Simulation summary

Task: estimate the LAK on r2SCAN geometries result for an H atom (neighbours Zn at 1.62 Å (which has 3 O), Zn at 1.67 Å (3 O); nearest O at 2.72 and 2.77 Å) at interstitial H (charge -1; as H on metal; nearest metals Zn at 1.6 Å, Zn at 1.7 Å, In at 2.9 Å, In at 3.3 Å and Zn at 3.6 Å) in a-InZnO (In:Zn = 2:1) (remark: such values missed their lab check, which had only other elements; a learned potential made the glass; usually not the lowest form at this charge; includes a lasting rearrangement of the glass; the sign means little, as η is near 1).
Answer: ²H C_Q 0.051 MHz and quadrupolar asymmetry parameter ηQ 0.90

Q: What does LAK on r2SCAN geometries give for an H atom (neighbours In at 1.89 Å (which has 4 O), In at 1.96 Å (5 O); nearest O at 2.51 and 2.66 Å) at an O vacancy holding two H (charge 0; as two H on metals; the missing O was bonded to 3 In and 1 Zn; nearest metals In at 2.0 Å, Zn at 2.1 Å, In at 2.2 Å, In at 2.3 Å and Zn at 3.6 Å) in amorphous InGaZnO_x (In/Ga/Zn molar ratio 2/1/2) (remark: such values missed their lab check, which had only other elements; a learned potential made the glass)?
A: The ²H C_Q is 0.052 MHz and the quadrupolar asymmetry parameter ηQ is 0.38.

Q: What does HSE06 on r2SCAN geometries give for an H atom (neighbours Ga at 1.56 Å (which has 3 O), Zn at 1.96 Å (4 O), Zn at 2.07 Å (5 O); nearest O at 2.53 and 2.56 Å) at an O vacancy holding two H (charge +2; as one H on metal and a hydroxyl; the missing O was bonded to 2 Ga and 2 Zn; nearest metals Zn at 1.5 Å, Ga at 1.9 Å, Zn at 2.2 Å, Ga at 2.3 Å and Ga at 3.3 Å) in amorphous InGaZnO_x (In/Ga/Zn molar ratio 1/3/2) (remark: such values missed their lab check, which had only other elements; a learned potential made the glass)?
A: The ²H C_Q is 0.081 MHz and the quadrupolar asymmetry parameter ηQ is 0.32.

Task: estimate the HSE06 on r2SCAN geometries result for an H atom (neighbours Ga at 1.62 Å (which has 3 O), Ga at 2.16 Å (5 O); nearest O at 2.55 and 2.60 Å) at an O vacancy holding one H (charge +1; as H on metal; the missing O was bonded to 2 In and 2 Ga; nearest metals Ga at 1.9 Å, Ga at 2.2 Å, In at 2.4 Å, In at 2.4 Å and Zn at 3.5 Å) in amorphous In-Ga-Zn oxide (In:Ga:Zn = 2:3:1) (remark: such values missed their lab check, which had only other elements; a learned potential made the glass).
Answer: ²H C_Q 0.070 MHz and quadrupolar asymmetry parameter ηQ 0.03

Q: What does HSE06 on r2SCAN geometries give for an H atom (of a hydroxyl; nearest O at 0.966 and 2.35 Å; its O has Zn at 2.01 Å (which has 4 O), In at 2.16 Å (5 O)) at interstitial H (charge -1; as a hydroxyl; nearest metals Zn at 2.7 Å, In at 2.7 Å, In at 3.1 Å, Zn at 3.2 Å and Ga at 3.3 Å) in amorphous In-Ga-Zn oxide (In:Ga:Zn = 1:4:1) (remark: such values missed their lab check, which had only other elements; a learned potential made the glass; metals trap two of the electrons, and in HSE06 such forms are almost never as stable as charge +1)?
A: The ²H C_Q is 0.303 MHz and the quadrupolar asymmetry parameter ηQ is 0.04.

Q: What does DFT (r2SCAN) give for an H atom (neighbours Zn at 1.65 Å (which has 3 O), Zn at 1.66 Å (3 O); nearest O at 2.86 and 2.92 Å) at an O vacancy holding one H (charge +1; as H on metal; the missing O was bonded to 1 Ga and 3 Zn; nearest metals Zn at 1.8 Å, Zn at 1.9 Å, Zn at 2.8 Å, Ga at 3.0 Å and Zn at 3.2 Å) in a-GaZnO (Ga:Zn = 1:2) (remark: such values missed their lab check, which had only other elements; a learned potential made the glass; includes a lasting rearrangement of the glass; the sign means little, as η is near 1)?
A: The ²H C_Q is -0.047 MHz and the quadrupolar asymmetry parameter ηQ is 0.92.

Task: estimate the DFT (r2SCAN) result for an H atom (neighbours Ga at 1.58 Å (which has 3 O), In at 2.28 Å (5 O); nearest O at 2.49 and 2.68 Å) at interstitial H (charge -1; as H on metal; nearest metals Ga at 1.6 Å, In at 2.3 Å, In at 2.9 Å, In at 3.5 Å and In at 3.6 Å) in a-InGaO (In:Ga = 2:1) (remark: such values missed their lab check, which had only other elements; a learned potential made the glass; usually not the lowest form at this charge; includes a lasting rearrangement of the glass).
Answer: ²H C_Q 0.068 MHz and quadrupolar asymmetry parameter ηQ 0.18

Task: estimate the DFT (r2SCAN) result for an H atom (neighbours Zn at 1.74 Å (which has 4 O), In at 1.75 Å (4 O); nearest O at 2.24 and 2.38 Å) at interstitial H (charge -1; as H on metal; nearest metals Zn at 1.7 Å, In at 1.8 Å, In at 2.8 Å, In at 2.8 Å and Ga at 3.4 Å) in amorphous In-Ga-Zn oxide (In:Ga:Zn = 3:1:2) (remark: such values missed their lab check, which had only other elements; a learned potential made the glass; usually not the lowest form at this charge).
Answer: ²H C_Q 0.070 MHz and quadrupolar asymmetry parameter ηQ 0.31

Task: estimate the DFT (r2SCAN) result for an H atom (neighbours In at 1.79 Å (which has 3 O), Ga at 1.95 Å (4 O); nearest O at 2.27 and 2.58 Å) at an O vacancy with one H 2.9 Å away (charge -1; as H on metal; the missing O was bonded to 3 In; the metals nearest to the vacant site are In at 1.9 Å, In at 1.9 Å, In at 2.0 Å, Zn at 2.9 Å and Ga at 3.5 Å) in amorphous InGaZnO4 (cooled at 3 K/ps) (remark: such values missed their lab check, which had only other elements; a learned potential made the glass; metals trap two of the electrons, and in HSE06 such forms are almost never as stable as charge +1; includes a lasting rearrangement of the glass).
Answer: ²H C_Q 0.052 MHz and quadrupolar asymmetry parameter ηQ 0.33

Task: estimate the LAK on r2SCAN geometries result for an H atom (of a hydroxyl; nearest O at 0.992 and 1.64 Å; its O has Zn at 1.99 Å (which has 4 O), Zn at 2.01 Å (4 O), Zn at 2.18 Å (3 O)) at interstitial H (charge -1; as a hydroxyl; nearest metals Zn at 2.3 Å, Zn at 2.5 Å, Zn at 2.6 Å, Zn at 2.6 Å and Ga at 2.8 Å) in amorphous Ga-Zn oxide (Ga:Zn = 1:1) (remark: such values missed their lab check, which had only other elements; a learned potential made the glass; metals trap two of the electrons).
Answer: ²H C_Q 0.207 MHz and quadrupolar asymmetry parameter ηQ 0.07

Q: What does HSE06 on r2SCAN geometries give for an H atom (neighbours Ga at 1.60 Å (which has 3 O), Zn at 1.97 Å (3 O); nearest O at 2.71 and 2.74 Å) at an O vacancy holding two H (charge 0; as two H on metals; the missing O was bonded to 2 Ga and 1 Zn; nearest metals Ga at 2.0 Å, Zn at 2.0 Å, Ga at 2.3 Å, Ga at 3.2 Å and Ga at 3.2 Å) in amorphous Ga-Zn oxide (Ga:Zn = 2:1) (remark: such values missed their lab check, which had only other elements; a learned potential made the glass)?
A: The ²H C_Q is 0.084 MHz and the quadrupolar asymmetry parameter ηQ is 0.07.

Q: What does LAK on r2SCAN geometries give for an H atom (neighbours Ga at 1.67 Å (which has 3 O), Ga at 1.68 Å (3 O); nearest O at 2.62 and 2.64 Å) at an O vacancy holding one H (charge -1; as H on metal; the missing O was bonded to 2 In and 2 Ga; nearest metals Ga at 1.7 Å, Ga at 1.9 Å, In at 2.9 Å, In at 3.4 Å and In at 3.4 Å) in amorphous InGaZnO_x (In/Ga/Zn molar ratio 3/2/1) (remark: such values missed their lab check, which had only other elements; a learned potential made the glass; it may ionize in a larger cell; metals trap two of the electrons, and in HSE06 such forms are almost never as stable as charge +1; includes a lasting rearrangement of the glass)?
A: The ²H C_Q is 0.070 MHz and the quadrupolar asymmetry parameter ηQ is 0.54.